Simulation summary

DFT-r2SCAN gives Ti$_2$CoCu [P4/mmm] (cell parameters taken from Ti$_2$CoAu) (remark: doubtful) a mean distance to the nearest neighbour of 2.684 Å and a mean distance from the Cu site to its 12 nearest neighbours of 2.841 Å. DFT-r2SCAN gives CaV2O6 [C2/m] (-1.5% uniaxial strain along [010], other dimensions held) a mean distance to the nearest neighbour of 1.777 Å, a shortest distance from Ca to its first shell of neighbours of 2.331 Å and a longest distance from Ca to its first shell of neighbours of 2.346 Å. DFT-r2SCAN gives L12 TiPd3 [Pm-3m] (-3.6% uniaxial strain along [111], other dimensions held) a mean distance to the nearest neighbour of 2.690 Å, a shortest distance from Ti to its first shell of neighbours of 2.690 Å and a longest distance from Ti to its first shell of neighbours of 2.756 Å. DFT-r2SCAN predicts that a 2D sheet of TaS$_2$ (tantalum disulfide) (uniaxial strain ε$_{yy}$ = -2.4%, y in-plane and ⊥ shortest lattice vector) has a mean distance to the nearest neighbour of 2.451 Å, a height between the outermost atoms of 3.115 Å, a shortest distance from Ta to its first shell of neighbours of 2.451 Å, a longest distance from Ta to its first shell of neighbours of 2.476 Å and a transverse strain in the plane of 0.906 %. DFT-PBEsol gives FePt$_2$Ni [P4/mmm] (+1% strain along [100], no Poisson relaxation) a mean distance to the nearest neighbour of 2.632 Å, a shortest distance from Fe to its first shell of neighbours of 2.632 Å and a longest distance from Fe to its first shell of neighbours of 2.708 Å. DFT-r2SCAN gives NbAg$_5$ [P4/mmm] (cell parameters taken from ZrAg$_5$) a mean distance to the nearest neighbour of 2.926 Å and a mean distance from the Nb site to its 12 nearest neighbours of 2.966 Å. DFT-PBEsol gives EuPtGe$_3$ [I4mm] (+1.5% [100]/[001] shear strain) a mean distance to the nearest neighbour of 2.604 Å, a shortest distance from Eu to its first shell of neighbours of 3.232 Å and a longest distance from Eu to its first shell of neighbours of 3.500 Å. DFT-PBEsol gives CaCr2S4 [P2/m] (spins up-up-down) a mean distance to the nearest neighbour of 2.427 Å. DFT-HSE06 predicts that wurtzite GaAs [P63mc] (+1.8% shear strain between [0001] and [1-100]) has a mean distance to the nearest neighbour of 2.451 Å, a shortest distance from As to its first shell of neighbours of 2.449 Å and a longest distance from As to its first shell of neighbours of 2.467 Å. DFT-HSE06 gives Ag2HfS2Se [C2/m] (+2% uniaxial strain along [010], other dimensions held) a mean distance to the nearest neighbour of 2.481 Å, a shortest distance from Se to its first shell of neighbours of 2.574 Å and a longest distance from Se to its first shell of neighbours of 3.136 Å. DFT-HSE06 gives scheelite-type zirconium germanate (+2.25% [100]/[001] shear strain) a mean distance to the nearest neighbour of 1.828 Å, a shortest distance from O to its first shell of neighbours of 1.766 Å and a longest distance from O to its first shell of neighbours of 1.768 Å. DFT-r2SCAN gives a 2D sheet of TiCl$_3$ (titanium trichloride) (+4% uniaxial strain along the shortest lattice vector, other dimensions fixed) a mean distance to the nearest neighbour of 2.416 Å, a height between the outermost atoms of 2.777 Å, a shortest distance from Ti to its first shell of neighbours of 2.410 Å and a longest distance from Ti to its first shell of neighbours of 2.459 Å.